Compound & System & Functional & Remark & Surface energy (mean of both faces) [J/m²] & Energy relative to the bulk rutile (P42/mnm) phase [meV per cation] & Magnitude of the difference between its faces' vacuum levels [eV] \\
\hline
unsupported 5-cation-layer slab model of the rutile (P42/mnm) SnO2 (110) surface & unpassivated & r2SCAN+rVV10 & not checked against measurements & 1.56 & 418.3 & 0.00 \\